First-principles data

Formula & Symmetry & Case & Method & Remark & Result \\
\hline
Sc$_{3}$SnCN & P$\bar{3}$m1, trigonal & point defect O$_{\mathrm{N}}$, 1 out of 6 & PBEsol & - & substitution energy E$_{sub}$ -2.2 eV \\
Ba2MgAu6Si & R-3m & Pd substituting for Au, 1 in 18 & r2SCAN & - & near-Fermi-level density of states (DOS, window half-width ≈ 0.4 eV) 0.392 states/eV per atom \\
MgCu2TiS4 & I-4 & - & AM05 & - & theoretical band gap 0.9 eV \\
CaIrP & I4$_{1}$md, tetragonal & - & r2SCAN & - & theoretical band gap 0.0 eV \\
Ti$_{4}$Cr$_{2}$C$_{3}$N$_{3}$ & P3m1, trigonal & - & r²SCAN+rVV10 & - & near-Fermi-level density of states (DOS, window half-width ≈ 0.4 eV) 0.235 states/eV per atom; spin polarization ratio near the Fermi energy -7.77 %; maximum local spin moment 2.443 Bohr magnetons \\
Tl5Te3 & I4/mcm & neutral Tl-on-Te antisite (8-fold site), 32-atom cell, Tl-rich & PBEsol & - & defect formation energy 0.0 eV \\
YAlSi & P31m, trigonal & point defect Si$_{\mathrm{Al}}^{×}$, 54 atoms/cell & LDA & - & near-Fermi-level density of states (DOS, window half-width ≈ 0.4 eV) 0.421 states/eV per atom \\
(100)-oriented orthorhombic perovskite NaOsO$_{3}$ surface & - & slab thickness = 5.4 Å & vdW-DF-cx & doubtful: it includes the strain energy of another functional's geometry & E$_{surf}$ 1.2 J m-2 \\
(001)-oriented NaCl-type gallium telluride surface & - & slab thickness = 17.4 Å & PBEsol & - & work function φ 4.5 eV \\
Ti$_{5}$Ta$_{3}$N$_{4}$ & P4mm, tetragonal & point defect W$_{\mathrm{Ti}}$ (site 1 of 5), 1 out of 20 & r2SCAN & - & near-Fermi-level density of states (DOS, window half-width ≈ 0.4 eV) 0.620 states/eV per atom \\
CsK2HSe2O8 & Cm & - & OFR2 & - & ΔE$_{f}$ -1.3 eV per atom \\
LiCN$_{4}$H$_{2}$O & - & freestanding sheet & HSE06 & - & CBM depth below vacuum 0.8 eV \\